DFT results

[r²SCAN on r²SCAN+rVV10 geometries] hydroxylated monoclinic ZrO2(-111) surface (4.5 bridging OH/nm²), surface Zr atom (bonded to 6 O, and to I of the adsorbate; 1.6 Å below the adsorbate-free surface's top heavy atom) beside intact adsorbed EtI, adsorbed at an areal density of 0.75/nm²: Zr Bader charge (ground state) = 2.61 e, QTAIM charge of Zr in the presence of the core hole, including the hole's charge = 2.65 e